Computed values

[r2SCAN-D4//ωB97X-D3(BJ)] the gas-phase dissociative electron attachment e⁻ + SnH3(OMe) → SnH3⁻ + OCH3 (remark: not checked against measurements): Eth (thermochemical, 0 K) = 1.18 eV
[PBE0-D3(BJ)//ωB97X-D3(BJ)] dipolar dissociation (DD) channel e⁻ + CFBr₃ → Br⁻ + [CFBr₂]⁺ + e⁻ (gas phase) (remark: not checked against measurements): Eth (thermochemical, 0 K) = 7.19 eV
[PBE0-D3(BJ)//ωB97X-D3(BJ)] gas-phase dissociative ionization e⁻ + Si(OH)(OEt)3 → Si(OEt)3⁺ + OH + 2 e⁻ (remark: not checked against measurements): Eth (thermochemical, 0 K) = 11.52 eV
[r2SCAN-D4//ωB97X-D3(BJ)] H atom elimination from CHClBr₂ upon gas-phase electron capture to leave the CClBr₂⁻ anion (remark: not checked against measurements): Eth (thermochemical, 0 K) = 1.55 eV
[ωB97M-V//ωB97X-D3(BJ)] Mo(CO)₄(OH₂)⁻ formation from gaseous Mo(CO)₅(OH₂) by electron-induced dipolar dissociation with loss of CO⁺ (remark: not checked against measurements): Eth (thermochemical, 0 K) = 14.55 eV
[CCSD(T)//ωB97X-D3(BJ)] gas-phase dissociative ionization e⁻ + MgCl(SMe) → Mg(SMe)⁺ + Cl + 2 e⁻ (remark: not checked against measurements): Eth (thermochemical, 0 K) = 11.83 eV
[ωB97M-V//ωB97X-D3(BJ)] gas-phase dissociative electron attachment e⁻ + HfEtCl2 → HfEtCl + Cl⁻ (remark: not checked against measurements; the spin-orbit correction may lower a closed shell slightly too much): Eth (thermochemical, 0 K) = 1.55 eV
[B2GP-PLYP-D3(BJ)//ωB97X-D3(BJ)] the gas-phase dissociative electron attachment e⁻ + SiEt2Cl2 → SiEtCl2⁻ + C2H5 (remark: not checked against measurements): Eth (thermochemical, 0 K) = 1.62 eV
[ωB97M-V//ωB97X-D3(BJ)] SiCl₃⁻ formation from gaseous Si(GeH₃)Cl₃ by electron-induced dipolar dissociation with loss of GeH₃⁺ (remark: not checked against measurements): Eth (thermochemical, 0 K) = 8.04 eV
[ωB97M-V//ωB97X-D3(BJ)] gas-phase negative ion formation via e⁻ + IrCl₂ → IrCl + Cl⁻ (remark: not checked against measurements): Eth (thermochemical, 0 K) = 0.33 eV
[PBE0-D3(BJ)//ωB97X-D3(BJ)] gas-phase EI fragmentation pathway OsH₄ + e⁻ → OsH₃ + H⁺ + 2e⁻ (remark: not checked against measurements): Eth (thermochemical, 0 K) = 16.52 eV
[ωB97M-V//ωB97X-D3(BJ)] dipolar dissociation (DD) channel e⁻ + FeOCl₂ → Cl⁻ + [FeOCl]⁺ + e⁻ (gas phase) (remark: not checked against measurements): Eth (thermochemical, 0 K) = 9.10 eV
[ωB97M-V//ωB97X-D3(BJ)] Cu⁻ formation from gaseous Cu(NH₃) by electron attachment with loss of neutral NH₃ (remark: not checked against measurements): Eth (thermochemical, 0 K) = -0.57 eV
[PBE0-D3(BJ)//ωB97X-D3(BJ)] dipolar dissociation (DD) channel e⁻ + CoOCl₂ → Cl⁻ + [CoOCl]⁺ + e⁻ (gas phase) (remark: not checked against measurements; a ground state's spin is unsure): Eth (thermochemical, 0 K) = 9.27 eV
[ωB97M-V//ωB97X-D3(BJ)] dissociative electron ionisation of an isolated TiCl₂Br molecule into TiClBr⁺, atomic chlorine and 2 outgoing electrons (remark: not checked against measurements): Eth (thermochemical, 0 K) = 12.47 eV
[B2GP-PLYP-D3(BJ)//ωB97X-D3(BJ)] dissociative electron ionisation of an isolated TeOF₂ molecule into TeOF⁺, atomic fluorine and 2 outgoing electrons (remark: not checked against measurements): Eth (thermochemical, 0 K) = 13.34 eV
[r2SCAN-D4//ωB97X-D3(BJ)] gas-phase dissociative ionization e⁻ + RhCp(C2H4)(CO) → RhCp(CO)⁺ + C2H4 + 2 e⁻ (remark: not checked against measurements): Eth (thermochemical, 0 K) = 8.98 eV
[B2GP-PLYP-D3(BJ)//ωB97X-D3(BJ)] gas-phase dissociative electron attachment e⁻ + GaMe3(C2H4) → GaMe3⁻ + C2H4 (remark: not checked against measurements): Eth (thermochemical, 0 K) = 0.41 eV
[r2SCAN-D4//ωB97X-D3(BJ)] gas-phase dissociative ionization e⁻ + SnMe2Cl2 → SnMeCl2⁺ + CH3 + 2 e⁻ (remark: not checked against measurements): Eth (thermochemical, 0 K) = 10.48 eV
[CCSD(T)//ωB97X-D3(BJ)] gas-phase dissociative ionization e⁻ + SiMe(OEt)2 → SiMe(OEt)⁺ + OEt + 2 e⁻ (remark: not checked against measurements; a structure keeps a stray imaginary mode): Eth (thermochemical, 0 K) = 11.24 eV
[ωB97M-V//ωB97X-D3(BJ)] gas-phase ion-pair formation e⁻ + Bi(NMe2)3 → Bi(NMe2)2⁺ + NMe2⁻ + e⁻ (remark: not checked against measurements): Eth (thermochemical, 0 K) = 7.67 eV
[B2GP-PLYP-D3(BJ)//ωB97X-D3(BJ)] gas-phase ion-pair formation e⁻ + Zr(OMe)3(SMe) → Zr(OMe)3⁺ + SMe⁻ + e⁻ (remark: not checked against measurements): Eth (thermochemical, 0 K) = 7.80 eV
[ωB97M-V//ωB97X-D3(BJ)] H atom elimination from BiH₃ upon gas-phase electron capture to leave the BiH₂⁻ anion (remark: not checked against measurements): Eth (thermochemical, 0 K) = 1.18 eV
[ωB97M-V//ωB97X-D3(BJ)] the gas-phase ion-pair formation e⁻ + HNCO → NCO⁻ + H⁺ + e⁻, parent molecule: isocyanic acid (remark: not checked against measurements): Eth (thermochemical, 0 K) = 14.67 eV